crystal  space group  case  theory  remark  surface energy [J/m²]
TiGeO4  I-4  (110) surface  r2SCAN meta-GGA  -  0.67
LaRuSn3  Pm-3n  (210) surface  r2SCAN meta-GGA  -  1.03
K2PdPoSe  Imm2  (011) surface  r²SCAN+rVV10  may be polar  0.33
Sr2PbTiO6  P2_1/c, No. 14  (1 1 2) surface plane  r2SCAN meta-GGA  -  1.05
FeIn  P4/mmm, No. 123  (1 0 1) surface plane  r2SCAN meta-GGA  -  0.70
Sr2MgTeO6  C2/m, No. 12  (0 1 1) surface plane  r2SCAN meta-GGA  -  1.38
Zn3BeSi2O8  R3, No. 146  (21-31) surface plane  r2SCAN meta-GGA  -  1.17
CsAgCdTeSe  Pnma, No. 62  (2 1 0) surface plane  r²SCAN+rVV10  -  0.42
TaW2B  Cmcm, No. 63  (0 1 0) surface plane  GGA-PBEsol  -  3.72
Pb3ZnO4  P2_13, No. 198  (1 0 0) surface plane  r2SCAN meta-GGA  -  0.38
Ni2Cu3Zn4Ga  P4/mmm, No. 123  (1 0 5) surface plane, ISPIN = 1  r2SCAN meta-GGA  -  1.40
RhBe2  I4/mmm, No. 139  (0 0 1) surface plane  r2SCAN meta-GGA  -  1.36
Sc3PS3  Pm-3m, No. 221  (1 1 1) surface plane  r²SCAN+rVV10  -  0.89
Sr2Br3F13  P-1, No. 2  (1 -1 0) surface plane  r2SCAN meta-GGA  -  0.13
PbTh2O2  I4/mmm, No. 139  (1 1 6) surface plane  r2SCAN meta-GGA  -  1.15
HfZrRuPtSb2  Pmm2, No. 25  (1 1 2) surface plane  r2SCAN meta-GGA  may be polar  1.70
CsZnInAs2  Pnma, No. 62  (0 1 1) surface plane  r²SCAN+rVV10  -  0.59
TiTaB2  Pmc21  (021) surface  r2SCAN meta-GGA  -  3.36
HfZrRuPtSnTe  Pmm2, No. 25  (0 0 1) surface plane  r2SCAN meta-GGA  may be polar  1.54
V2CH  P-3m1, No. 164  (01-13) surface plane  r2SCAN meta-GGA  -  2.38
HfTi2Nb3  C2/m, No. 12  (3 1 1) surface plane  GGA-PBEsol  -  2.06
Ca2Ta2O7  Imma  (110) surface  r2SCAN meta-GGA  may be polar  1.35
WMoSeS3  P3m1  (10-16) surface  r²SCAN+rVV10  may be polar  1.31
AgCoPtO4  Imma, No. 74  (0 0 1) surface plane, ISPIN = 1  r2SCAN meta-GGA  may be polar  1.37